{"formula": "hydroxylated α-cristobalite SiO2(101) (single silanols, 4.9 OH/nm²)", "case": "band of the O-H stretch of OH bonded to Si (one mode per cell) at the reacting site before the step Hf-O-H* + TiCl4 → Hf-O-TiCl3* + HCl (earlier: HfCl4 binds at O-H and loses Cl as HCl, then H2O replaces the grafted group's Cl with OH, releasing HCl (three times)), 1.6 nm² per periodic cell", "xc": "r2SCAN+rVV10", "⟨d⟩ of the stretching bonds [angstrom]": 0.963, "interatomic force constant along the bond axis, from the Cartesian Hessian [eV/Å²]": 49.3}